Calculated properties

| compound | space group | case | functional | result |
|---|---|---|---|---|
| TaCu5 | #123 | - | HSEsol+SOC | mean density of states in a window of roughly ±0.2 eV centred on EF 0.441 states/eV per atom |
| Ga2SbSe | #166 | - | r2SCAN | mean density of states in a window of roughly ±0.2 eV centred on EF 0.329 states/eV per atom; average vF 10.21 10⁵ m/s |
| ordered Al0.25In0.75Se | #221 | - | LDA | mean density of states in a window of roughly ±0.2 eV centred on EF 0.405 states/eV per atom |
| Ta3ZrW2 | #123 | +3% uniaxial strain parallel to [001] | rev-vdW-DF2 | mean density of states in a window of roughly ±0.2 eV centred on EF 0.968 states/eV per atom |
| SrCa2Au3 | #123 | - | r2SCAN+SOC | mean density of states in a window of roughly ±0.2 eV centred on EF 0.611 states/eV per atom |
| Ta3WN4 | P-6m2 | - | r2SCAN | mean density of states in a window of roughly ±0.2 eV centred on EF 0.280 states/eV per atom |
| ordered W0.75Mo0.25 | #123 | - | PBEsol | mean density of states in a window of roughly ±0.2 eV centred on EF 0.526 states/eV per atom; average vF 6.203 10⁵ m/s; Voigt–Reuss–Hill shear modulus 149.3 GPa; Young's modulus E in the Hill approximation 386.6 GPa; elastic modulus C11 509.2 GPa; elastic modulus C12 230.4 GPa |
| Sr2ZrAlO6 | #225 | keeping the Sr2TiAlO6 lattice | r2SCAN | mean density of states in a window of roughly ±0.2 eV centred on EF 0.428 states/eV per atom |